With r2SCAN, we obtain for Ga2Pb [Fd-3m, no. 227] (remark: doubtful: it includes the strain energy of another functional's geometry) a formation energy per atom of 0.13 eV/atom.

With PET-OMAD-S (machine-learned potential), we obtain for Pb2CGe [R3m, no. 160] a mean atomic volume of 24.6 Å³/atom.